First-principles data

Formula	Space group	Theory	Minimum optical phonon frequency ω_min at the Γ point (imaginary modes negative) [cm-1]
ScPdNiIn	F-43m	optPBE-vdW	98.66
ZrS2	Pbca	DFT (PBEsol)	62.50